DFT results

With PBEsol, we obtain for the (11$\bar{2}$0) face of ordered Ge$_{0.25}$Si$_{0.75}$ (P3m1, #156) (H-passivated thin film, t = 7.7 Å) a surface energy relative to the bulk and H2 molecules of 0.222 J/m².

With PET-OMAD-S (machine-learned potential), we obtain for the (110) face of zincblende Sn$_{0.5}$Ge$_{0.5}$ (H-passivated thin film, t = 11.0 Å) a surface energy relative to the bulk and H2 molecules of 0.422 J/m².